DFT results

HSE06 with spin–orbit coupling gives hole-type charge carriers in Dion–Jacobson layered perovskite RbCa2Ta3O10 a S at carrier concentration 1e+18 cm⁻³ and T = 600 K of 789 μV K⁻¹, a S at carrier concentration 1e+19 cm⁻³ and T = 600 K of 590 μV K⁻¹, a S at carrier concentration 1e+20 cm⁻³ and T = 600 K of 391 μV K⁻¹ and a S at carrier concentration 1e+21 cm⁻³ and T = 600 K of 188 μV K⁻¹.
HSE06 with spin–orbit coupling gives holes in NbCoSn (F-43m) a S at carrier concentration 1e+18 cm⁻³ and T = 600 K of 818 μV K⁻¹, a S at carrier concentration 1e+19 cm⁻³ and T = 600 K of 620 μV K⁻¹, a S at carrier concentration 1e+20 cm⁻³ and T = 600 K of 423 μV K⁻¹ and a S at carrier concentration 1e+21 cm⁻³ and T = 600 K of 235 μV K⁻¹.
HSE06 with spin–orbit coupling gives electrons in Li3LaBi2 (P-3m1) a S at carrier concentration 1e+18 cm⁻³ and T = 600 K of -17 μV K⁻¹, a S at carrier concentration 1e+19 cm⁻³ and T = 600 K of -22 μV K⁻¹, a S at carrier concentration 1e+20 cm⁻³ and T = 600 K of -55 μV K⁻¹ and a S at carrier concentration 1e+21 cm⁻³ and T = 600 K of -73 μV K⁻¹.
r²SCAN with spin–orbit coupling predicts that mobile electrons in cristobalite-type PON (I212121) has a S at carrier concentration 1e+18 cm⁻³ and T = 600 K of -621 μV K⁻¹, a S at carrier concentration 1e+19 cm⁻³ and T = 600 K of -425 μV K⁻¹, a S at carrier concentration 1e+20 cm⁻³ and T = 600 K of -244 μV K⁻¹ and a S at carrier concentration 1e+21 cm⁻³ and T = 600 K of -106 μV K⁻¹.
r²SCAN with spin–orbit coupling predicts that mobile electrons in SrWON2 (P1) (remark: The undoped crystal's own electrons and holes change the coefficient by 10 μV/K or more up to 10¹⁹ per cm³ at 900 K, and the second set's often at heavier doping and lower temperature too. Those values hang on the gap, and on giving electrons and holes the same relaxation time. r2SCAN usually makes a gap too narrow. HSE06 gives these bands a gap of 1.41 eV) has a S at carrier concentration 1e+18 cm⁻³ and T = 600 K of -623 μV K⁻¹, a S at carrier concentration 1e+19 cm⁻³ and T = 600 K of -428 μV K⁻¹, a S at carrier concentration 1e+20 cm⁻³ and T = 600 K of -234 μV K⁻¹ and a S at carrier concentration 1e+21 cm⁻³ and T = 600 K of -61 μV K⁻¹.
r²SCAN with spin–orbit coupling gives mobile electrons in La2GeMoO8 (I-4) a S at carrier concentration 1e+18 cm⁻³ and T = 600 K of -764 μV K⁻¹, a S at carrier concentration 1e+19 cm⁻³ and T = 600 K of -565 μV K⁻¹, a S at carrier concentration 1e+20 cm⁻³ and T = 600 K of -367 μV K⁻¹ and a S at carrier concentration 1e+21 cm⁻³ and T = 600 K of -174 μV K⁻¹.
HSE06 with spin–orbit coupling gives mobile electrons in Mg2ZnWN4 (I-42m) a S at carrier concentration 1e+18 cm⁻³ and T = 600 K of -555 μV K⁻¹, a S at carrier concentration 1e+19 cm⁻³ and T = 600 K of -358 μV K⁻¹, a S at carrier concentration 1e+20 cm⁻³ and T = 600 K of -170 μV K⁻¹ and a S at carrier concentration 1e+21 cm⁻³ and T = 600 K of -46 μV K⁻¹.
r²SCAN with spin–orbit coupling predicts that electrons in SrBiCuOSe2 (P21/m) (remark: The undoped crystal's own electrons and holes change the coefficient by 10 μV/K or more up to 10¹⁹ per cm³ at 900 K, and the second set's often at heavier doping and lower temperature too. Those values hang on the gap, and on giving electrons and holes the same relaxation time. r2SCAN usually makes a gap too narrow. HSE06 gives these bands a gap of 1.40 eV) has a S at carrier concentration 1e+18 cm⁻³ and T = 600 K of -596 μV K⁻¹, a S at carrier concentration 1e+19 cm⁻³ and T = 600 K of -401 μV K⁻¹, a S at carrier concentration 1e+20 cm⁻³ and T = 600 K of -203 μV K⁻¹ and a S at carrier concentration 1e+21 cm⁻³ and T = 600 K of -24 μV K⁻¹.
HSE06 with spin–orbit coupling gives electrons in Cd2ZnO3 (Imm2) a S at carrier concentration 1e+18 cm⁻³ and T = 600 K of -367 μV K⁻¹, a S at carrier concentration 1e+19 cm⁻³ and T = 600 K of -182 μV K⁻¹ and a S at carrier concentration 1e+20 cm⁻³ and T = 600 K of -59 μV K⁻¹.
HSE06 with spin–orbit coupling gives mobile electrons in CaGa2TeO6 (C2/c) a S at carrier concentration 1e+18 cm⁻³ and T = 600 K of -698 μV K⁻¹, a S at carrier concentration 1e+19 cm⁻³ and T = 600 K of -500 μV K⁻¹, a S at carrier concentration 1e+20 cm⁻³ and T = 600 K of -302 μV K⁻¹ and a S at carrier concentration 1e+21 cm⁻³ and T = 600 K of -110 μV K⁻¹.
HSE06 with spin–orbit coupling gives holes in matlockite (PbClF) (P4/nmm) a S at carrier concentration 1e+18 cm⁻³ and T = 600 K of 755 μV K⁻¹, a S at carrier concentration 1e+19 cm⁻³ and T = 600 K of 557 μV K⁻¹, a S at carrier concentration 1e+20 cm⁻³ and T = 600 K of 359 μV K⁻¹ and a S at carrier concentration 1e+21 cm⁻³ and T = 600 K of 167 μV K⁻¹.
HSE06 with spin–orbit coupling gives mobile electrons in double perovskite Ca2LuNbO6 a S at carrier concentration 1e+18 cm⁻³ and T = 600 K of -692 μV K⁻¹, a S at carrier concentration 1e+19 cm⁻³ and T = 600 K of -496 μV K⁻¹, a S at carrier concentration 1e+20 cm⁻³ and T = 600 K of -310 μV K⁻¹ and a S at carrier concentration 1e+21 cm⁻³ and T = 600 K of -158 μV K⁻¹.
r²SCAN with spin–orbit coupling gives mobile electrons in RbTmS2 (R-3m) a S at carrier concentration 1e+18 cm⁻³ and T = 600 K of -619 μV K⁻¹, a S at carrier concentration 1e+19 cm⁻³ and T = 600 K of -421 μV K⁻¹, a S at carrier concentration 1e+20 cm⁻³ and T = 600 K of -229 μV K⁻¹ and a S at carrier concentration 1e+21 cm⁻³ and T = 600 K of -79 μV K⁻¹.
r²SCAN with spin–orbit coupling gives mobile electrons in SnN2S2 (C2/m) a S at carrier concentration 1e+18 cm⁻³ and T = 600 K of -662 μV K⁻¹, a S at carrier concentration 1e+19 cm⁻³ and T = 600 K of -463 μV K⁻¹, a S at carrier concentration 1e+20 cm⁻³ and T = 600 K of -265 μV K⁻¹ and a S at carrier concentration 1e+21 cm⁻³ and T = 600 K of -79 μV K⁻¹.
HSE06 with spin–orbit coupling predicts that hole-type charge carriers in ZnTiN2 (Pna21) has a S at carrier concentration 1e+18 cm⁻³ and T = 600 K of 768 μV K⁻¹, a S at carrier concentration 1e+19 cm⁻³ and T = 600 K of 570 μV K⁻¹, a S at carrier concentration 1e+20 cm⁻³ and T = 600 K of 372 μV K⁻¹ and a S at carrier concentration 1e+21 cm⁻³ and T = 600 K of 181 μV K⁻¹.
r²SCAN with spin–orbit coupling gives mobile electrons in TaO2 (I41/a) (remark: The undoped crystal's own electrons and holes change the coefficient by 10 μV/K or more up to 10¹⁹ per cm³ at 600 K and up to 10²⁰ at 900 K, and the second set's often at heavier doping and lower temperature too. Those values hang on the gap, and on giving electrons and holes the same relaxation time. r2SCAN usually makes a gap too narrow. HSE06 gives these bands a gap of 1.32 eV) a S at carrier concentration 1e+18 cm⁻³ and T = 600 K of -438 μV K⁻¹, a S at carrier concentration 1e+19 cm⁻³ and T = 600 K of -569 μV K⁻¹, a S at carrier concentration 1e+20 cm⁻³ and T = 600 K of -388 μV K⁻¹ and a S at carrier concentration 1e+21 cm⁻³ and T = 600 K of -193 μV K⁻¹.
HSE06 with spin–orbit coupling gives mobile electrons in CaAg2F8 (I422) a S at carrier concentration 1e+18 cm⁻³ and T = 600 K of -789 μV K⁻¹, a S at carrier concentration 1e+19 cm⁻³ and T = 600 K of -591 μV K⁻¹, a S at carrier concentration 1e+20 cm⁻³ and T = 600 K of -393 μV K⁻¹ and a S at carrier concentration 1e+21 cm⁻³ and T = 600 K of -200 μV K⁻¹.
HSE06 with spin–orbit coupling gives mobile electrons in Y3BiO6 (Cmc21) a S at carrier concentration 1e+18 cm⁻³ and T = 600 K of -592 μV K⁻¹, a S at carrier concentration 1e+19 cm⁻³ and T = 600 K of -395 μV K⁻¹, a S at carrier concentration 1e+20 cm⁻³ and T = 600 K of -206 μV K⁻¹ and a S at carrier concentration 1e+21 cm⁻³ and T = 600 K of -68 μV K⁻¹.
r²SCAN with spin–orbit coupling gives mobile electrons in SrY2S4 (Pnma) a S at carrier concentration 1e+18 cm⁻³ and T = 600 K of -527 μV K⁻¹, a S at carrier concentration 1e+19 cm⁻³ and T = 600 K of -331 μV K⁻¹, a S at carrier concentration 1e+20 cm⁻³ and T = 600 K of -150 μV K⁻¹ and a S at carrier concentration 1e+21 cm⁻³ and T = 600 K of -46 μV K⁻¹.
r²SCAN with spin–orbit coupling predicts that hole-type charge carriers in LaTiGe3 (P63/mmc) (remark: The undoped crystal's own electrons and holes change the coefficient by 10 μV/K or more up to 10²¹ per cm³ at 300 K, up to 10²¹ at 600 K and up to 10²¹ at 900 K, and the second set's often at heavier doping and lower temperature too. Those values, of which some even have their sign reversed, hang on the overlap, and on giving electrons and holes the same relaxation time. HSE06 gives these bands no gap) has a S at carrier concentration 1e+18 cm⁻³ and T = 600 K of -11 μV K⁻¹, a S at carrier concentration 1e+19 cm⁻³ and T = 600 K of -11 μV K⁻¹, a S at carrier concentration 1e+20 cm⁻³ and T = 600 K of -10 μV K⁻¹ and a S at carrier concentration 1e+21 cm⁻³ and T = 600 K of -4 μV K⁻¹.
HSE06 with spin–orbit coupling gives hole-type charge carriers in ordered Mg0.5Zn0.5SnAs2 (I-4) a S at carrier concentration 1e+18 cm⁻³ and T = 600 K of 563 μV K⁻¹, a S at carrier concentration 1e+19 cm⁻³ and T = 600 K of 367 μV K⁻¹, a S at carrier concentration 1e+20 cm⁻³ and T = 600 K of 190 μV K⁻¹ and a S at carrier concentration 1e+21 cm⁻³ and T = 600 K of 78 μV K⁻¹.
r²SCAN with spin–orbit coupling predicts that hole-type charge carriers in RbSbS2 (P-1) has a S at carrier concentration 1e+18 cm⁻³ and T = 600 K of 767 μV K⁻¹, a S at carrier concentration 1e+19 cm⁻³ and T = 600 K of 568 μV K⁻¹, a S at carrier concentration 1e+20 cm⁻³ and T = 600 K of 370 μV K⁻¹ and a S at carrier concentration 1e+21 cm⁻³ and T = 600 K of 174 μV K⁻¹.
HSE06 with spin–orbit coupling predicts that mobile electrons in InSiS3 (C2/m) has a S at carrier concentration 1e+18 cm⁻³ and T = 600 K of -622 μV K⁻¹, a S at carrier concentration 1e+19 cm⁻³ and T = 600 K of -425 μV K⁻¹, a S at carrier concentration 1e+20 cm⁻³ and T = 600 K of -239 μV K⁻¹ and a S at carrier concentration 1e+21 cm⁻³ and T = 600 K of -113 μV K⁻¹.
HSE06 with spin–orbit coupling gives mobile electrons in pseudocubic Si3P4 (P-43m) a S at carrier concentration 1e+18 cm⁻³ and T = 600 K of -586 μV K⁻¹, a S at carrier concentration 1e+19 cm⁻³ and T = 600 K of -389 μV K⁻¹, a S at carrier concentration 1e+20 cm⁻³ and T = 600 K of -200 μV K⁻¹ and a S at carrier concentration 1e+21 cm⁻³ and T = 600 K of -73 μV K⁻¹.
HSE06 with spin–orbit coupling gives mobile electrons in Fe2P-type Pt2Ge a S at carrier concentration 1e+18 cm⁻³ and T = 600 K of 5 μV K⁻¹, a S at carrier concentration 1e+19 cm⁻³ and T = 600 K of 5 μV K⁻¹, a S at carrier concentration 1e+20 cm⁻³ and T = 600 K of 5 μV K⁻¹ and a S at carrier concentration 1e+21 cm⁻³ and T = 600 K of 6 μV K⁻¹.
r²SCAN with spin–orbit coupling predicts that hole-type charge carriers in SbAsO4 (P21/m) has a S at carrier concentration 1e+18 cm⁻³ and T = 600 K of 739 μV K⁻¹, a S at carrier concentration 1e+19 cm⁻³ and T = 600 K of 541 μV K⁻¹, a S at carrier concentration 1e+20 cm⁻³ and T = 600 K of 344 μV K⁻¹ and a S at carrier concentration 1e+21 cm⁻³ and T = 600 K of 159 μV K⁻¹.
HSE06 with spin–orbit coupling gives hole-type charge carriers in SrGeWO6 (P312) a S at carrier concentration 1e+18 cm⁻³ and T = 600 K of 869 μV K⁻¹, a S at carrier concentration 1e+19 cm⁻³ and T = 600 K of 671 μV K⁻¹, a S at carrier concentration 1e+20 cm⁻³ and T = 600 K of 473 μV K⁻¹ and a S at carrier concentration 1e+21 cm⁻³ and T = 600 K of 276 μV K⁻¹.
HSE06 with spin–orbit coupling gives holes in NbBr4 (C2/m) (remark: The holes are so heavy that they may hop rather than move in bands, which the calculation assumes) a S at carrier concentration 1e+18 cm⁻³ and T = 600 K of 779 μV K⁻¹, a S at carrier concentration 1e+19 cm⁻³ and T = 600 K of 581 μV K⁻¹, a S at carrier concentration 1e+20 cm⁻³ and T = 600 K of 382 μV K⁻¹ and a S at carrier concentration 1e+21 cm⁻³ and T = 600 K of 177 μV K⁻¹.
r²SCAN with spin–orbit coupling gives mobile electrons in Sr4GaTaO8 (Cmmm) a S at carrier concentration 1e+18 cm⁻³ and T = 600 K of -662 μV K⁻¹, a S at carrier concentration 1e+19 cm⁻³ and T = 600 K of -464 μV K⁻¹, a S at carrier concentration 1e+20 cm⁻³ and T = 600 K of -273 μV K⁻¹ and a S at carrier concentration 1e+21 cm⁻³ and T = 600 K of -122 μV K⁻¹.
r²SCAN with spin–orbit coupling predicts that mobile electrons in chalcopyrite BeSnAs2 (I-42d) (remark: The undoped crystal's own electrons and holes change the coefficient by 10 μV/K or more up to 10¹⁸ per cm³ at 900 K, and the second set's often at heavier doping and lower temperature too. Those values hang on the gap, and on giving electrons and holes the same relaxation time. r2SCAN usually makes a gap too narrow. HSE06 gives these bands a gap of 1.22 eV) has a S at carrier concentration 1e+18 cm⁻³ and T = 600 K of -553 μV K⁻¹, a S at carrier concentration 1e+19 cm⁻³ and T = 600 K of -358 μV K⁻¹, a S at carrier concentration 1e+20 cm⁻³ and T = 600 K of -186 μV K⁻¹ and a S at carrier concentration 1e+21 cm⁻³ and T = 600 K of -96 μV K⁻¹.
r²SCAN with spin–orbit coupling predicts that mobile electrons in LiMgPdSn-type TiFeCoAl (remark: The undoped crystal's own electrons and holes change the coefficient by 10 μV/K or more up to 10¹⁹ per cm³ at 600 K and up to 10²⁰ at 900 K, and the second set's often at heavier doping and lower temperature too. Those values, of which some even have their sign reversed, hang on the gap, and on giving electrons and holes the same relaxation time. HSE06 gives these bands a gap of 1.43 eV) has a S at carrier concentration 1e+18 cm⁻³ and T = 600 K of 12 μV K⁻¹, a S at carrier concentration 1e+19 cm⁻³ and T = 600 K of -296 μV K⁻¹, a S at carrier concentration 1e+20 cm⁻³ and T = 600 K of -375 μV K⁻¹ and a S at carrier concentration 1e+21 cm⁻³ and T = 600 K of -189 μV K⁻¹.
r²SCAN with spin–orbit coupling gives mobile electrons in ordered Mg0.5Cd0.5GeAs2 (I-4) a S at carrier concentration 1e+18 cm⁻³ and T = 600 K of -259 μV K⁻¹, a S at carrier concentration 1e+19 cm⁻³ and T = 600 K of -111 μV K⁻¹ and a S at carrier concentration 1e+20 cm⁻³ and T = 600 K of -110 μV K⁻¹.